Calculated properties

Calculations on an ordered monolayer of the amine C8H19N (R-NH2 → RNH2*, R = octyl) on pristine (11̄02) face of the α polymorph of Al₂O₃ with BEEF-vdW on rev-vdW-DF2 geometries (remark: this kind of calculation missed its lab check) yield a packing density with the lowest energy per molecule (out of 2.74 and 4.11) of 2.74 molecules/nm².

Calculations on the etch step (*O)SiF3 + CF2(g) → SiF3-CF2-*O (CF2 inserting into the Si-O back bond; once the site has reacted with 2 HF) on a-SiO₂ with 4.1 F atoms/nm² (Si centre, initial bonds to F/F/F/O of 1.56/1.57/1.57/1.60 Å, 1.60 Å bond ruptured, surface supercell of 1.45 nm²) with HSE06-D3(BJ)//r²SCAN+rVV10 with a CCSD(T) cluster correction (remark: r2SCAN+rVV10 missed its lab check on barriers; one patch of a glass that a learned potential made; one site of one small amorphous model; the surface is metastable, as it has a lower form) yield an activation barrier (from the adsorbed state) of 1.27 eV, a transition-state energy (relative to the separated reactants) of 1.05 eV, a reverse barrier of 1.10 eV and an overall barrier (largest rise from any state to a later one) of 1.27 eV.